Calculated properties

Q: What does BEEF-vdW give for V substituting for W in WAl12 [Im-3] (1 in 4) (remark: doubtful: it includes the strain energy of another functional's geometry)?
A: The substitution energy is 0.0 eV.

Task: estimate the hybrid DFT (HSE06) result for orthorhombic CaZrO3(001) (8.3 Å thick layer).
Answer: theoretical band gap 5.3 eV

Task: estimate the B1WC result for Ge(As) (site 1 of 2) in Ag1 As5 Ba8 [No. 82] (Ge doping level: 20%) (remark: doubtful: differences from other cells or methods may come from unequal k-meshes, smearings or other settings).
Answer: largest spin moment on one atom 0.270 μB

Task: estimate the DFT-PBEsol result for CuBSe2 [Pna21].
Answer: hole mass (harmonic mean over directions) 0.363 m_e, shear modulus (Hill average) 53.96 GPa, Young's modulus (Hill average) 137.3 GPa, Poisson's ratio (Hill average) 0.272 and longitudinal speed of sound in a polycrystal 5.452 km/s

Task: estimate the r2SCAN+D3(BJ) result for Zr(Hf)[0] (site 4 of 4) in Hf4 S8 Te2 Zr1 [No. 156] (45-atom cell, chemical potentials of the pure elements).
Answer: formation energy -0.1 eV

Q: What does hybrid DFT (HSE06) give for a neutral Al vacancy in AlNbO4 [F-43m] (24-atom cell)?
A: The theoretical widest gap near the Fermi level is 5.158 eV, the theoretical gap between filled and empty levels is 0.604 eV, the net spin moment of the cell is 3 μB and the largest spin moment on one atom is 0.650 μB.

Q: What does SCAN+rVV10 give for Ge1 Si5 Sn6 [No. 6]?
A: The density of states within about 0.4 eV of the Fermi level is 0.064 states/eV per atom.

Task: estimate the evGW0@r2SCAN result for Bi2 Cs1 O5 Rb1 [No. 1].
Answer: theoretical band gap 3.0 eV

Q: What does MACE-MPA-0 (machine-learned potential) give for Fe5 Mn1 [No. 1]?
A: The volume is 10 Å³ per atom.

Task: estimate the DFT (r2SCAN) result for In substituting for Mg in MgCd3S4 [P3m1] (1 in 4).
Answer: theoretical widest gap near the Fermi level 1.606 eV and theoretical gap between filled and empty levels 0.000 eV

Q: What does hybrid DFT (HSE06) give for In3 Zr1 [No. 139]?
A: The theoretical band gap is 0.0 eV.

Task: estimate the optB86b-vdW result for a thin (001)-oriented layer of As2 Hf1 Ni1 (roughly 13 angstroms thick, using the ordered phase's crystallographic axes, outermost arsenic atoms replaced by bismuth).
Answer: theoretical band gap 0.0 eV